Simulation summary

At the r2SCAN+D3 level, RbSbAsF₇ (P1) shows a ΔE_f of -2.55 eV/atom.
According to r²SCAN, TiFeNi₂ (P4/mmm) has a largest atomic magnetic moment of 2.37 μB, a net magnetization of 0.46 T, a Fermi-level spin polarization magnitude of 87 % and an energy by which FM order is favored over the best competing order of 92 meV per magnetic atom.
At the r2SCAN+U level, NaAlCrF6 (Pc) shows a crystallographic density D_x of 3.39 g cm⁻³ and an energy above the lowest-energy combination of other phases of 35 meV per atom.
According to r2SCAN+rVV10, Tl₂HgF₄ (Cmmm) has a crystallographic density D_x of 7.23 g cm⁻³, an energy above the lowest-energy combination of other phases of 105 meV per atom and a cohesion energy of 3.00 eV/atom.